DFT results

Within vdW-DF-cx, a sheet of FeWO4Cl (P4/nmm) (2 layers) (remark: not the ground state) is found to have an ionization energy of 7.3 eV. Within PBEsol, a (100) surface slab of Ba2OHI (thickness: approx. 12 Å, indexing: ordered cell, substitution: Ca for outermost Ba) is found to have an ionization energy of 5.3 eV. Within LDA, the (010) Pb4SnSe4Te surface (Cm) (4.3-Å-thick slab) is found to have an ionization energy of 4.8 eV. Within WC, the (100) In2TeS4 surface (I4/m) (10.9-Å-thick slab) is found to have an ionization energy of 5.9 eV. Within PBEsol, the (010) surface of ZnTiN2 (Pna21) (6.5 Å film) is found to have an ionization energy of 4.4 eV. Within r²SCAN, the (001) CoTeO3 surface (Pnma) (7.9-Å-thick slab) (remark: not the ground state) is found to have an ionization energy of 5.2 eV. A 2D form of ordered W0.25Mo0.75SeTe (Cm) (thickness of 3 layers) was studied in HSE06+D3 (remark: doubtful), where its ionization energy equals 5.8 eV. the (100) anti-K2NiF4-type K4OBr2 surface (10.2-Å-thick slab) was studied in PBEsol+D3, where its ionization energy equals 2.3 eV. Within r²SCAN, the (010) TlCNS surface (Pbcm) (16.7-Å-thick slab) is found to have an ionization energy of 5.9 eV. Within HISS, a 2D form of ordered In0.5Ga0.5Se0.5Te0.5 (remark: doubtful) is found to have an ionization energy of 5.7 eV. Within r²SCAN, the (100) Li2BaGeO4 surface (I-42m) (8.1-Å-thick slab) is found to have an ionization energy of 6.1 eV. Within PBEsol, the (100) FrLiPo surface (P4/nmm) (15.4-Å-thick slab) is found to have an ionization energy of 3.8 eV.